First-principles data

PBEsol on HSE06 geometries predicts that Ga incorporated on the In sublattice complexed with the O self-interstitial in bixbyite In2O3 (space group Ia-3) (charge +1, spin 1/2, on the In site with 6 O at a mean 2.19 Å, about C1 symmetry) has a summed spin population Σρ(Ga) of 0.00 electrons, a summed spin population Σρ(In) of 0.01 electrons and a summed spin population Σρ(O) of 1.00 electrons.
HSE06 predicts that Mg incorporated on the Ga sublattice complexed with O incorporated on the P sublattice in zinc blende GaP (charge -1, spin 1/2, about Cs symmetry) has a summed spin population Σρ(Ga) of 0.57 electrons, a summed spin population Σρ(Mg) of 0.04 electrons, a summed spin population Σρ(O) of 0.09 electrons and a summed spin population Σρ(P) of 0.29 electrons.
DD-PBE0 on HSE06 geometries predicts that Mn on Ga's site next to Sc on Ga's site in wurtzite GaN (space group P63mc) (charge +2, spin 1, about Cs symmetry) has a summed spin population Σρ(Ga) of 0.10 electrons, a summed spin population Σρ(Mn) of 2.05 electrons, a summed spin population Σρ(N) of -0.15 electrons and a summed spin population Σρ(Sc) of 0.01 electrons.
r2SCAN on HSE06 geometries gives Rh incorporated on the Ga sublattice in indium gallium zinc oxide InGaZnO4 (space group P2/m) (Ga and Zn ordered in rows, charge 0, spin 1, about Cs symmetry) a summed spin population Σρ(Ga) of 0.02 electrons, a summed spin population Σρ(In) of 0.00 electrons, a summed spin population Σρ(O) of 0.52 electrons, a summed spin population Σρ(Rh) of 1.43 electrons and a summed spin population Σρ(Zn) of 0.04 electrons.
r2SCAN on HSE06 geometries predicts that Hf incorporated on the Ga sublattice complexed with Zn incorporated on the Ga sublattice in β-Ga2O3 (charge +1, spin 1/2, on the Ga site with 4 O at a mean 1.84 Å and the Ga site with 6 O at a mean 2.00 Å, about C1 symmetry) has a summed spin population Σρ(Ga) of -0.02 electrons, a summed spin population Σρ(Hf) of 0.00 electrons, a summed spin population Σρ(O) of 1.01 electrons and a summed spin population Σρ(Zn) of 0.01 electrons.
HSE06 predicts that Ga incorporated on the Hf sublattice complexed with an O vacancy in ordered Hf0.5Zr0.5O2 (space group Pc) (polar orthorhombic phase, Hf and Zr in alternate (001) planes, charge 0, spin 1/2, on the O site with 2 Hf and 1 Zr at a mean 2.11 Å, about C1 symmetry) (remark: this charge is never the stable one) has a summed spin population Σρ(Ga) of 0.43 electrons, a summed spin population Σρ(Hf) of 0.07 electrons, a summed spin population Σρ(O) of 0.40 electrons and a summed spin population Σρ(Zr) of 0.10 electrons.
PBEsol on HSE06 geometries predicts that Ga incorporated on the Si sublattice complexed with P incorporated on the Si sublattice in α-quartz SiO2 (charge +1, spin 1/2, about C1 symmetry) (remark: HSE06, which gave the structure, may spread the hole too far) has a summed spin population Σρ(Ga) of -0.01 electrons, a summed spin population Σρ(O) of 1.02 electrons, a summed spin population Σρ(P) of 0.00 electrons and a summed spin population Σρ(Si) of -0.01 electrons.
DD-PBE0 on HSE06 geometries gives Ga incorporated on the Ti sublattice complexed with Ga incorporated on the Ti sublattice in rutile (TiO2) (charge -1, spin 1/2, about C2 symmetry) (remark: this charge is never the stable one) a summed spin population Σρ(Ga) of -0.01 electrons, a summed spin population Σρ(O) of 1.06 electrons and a summed spin population Σρ(Ti) of -0.04 electrons.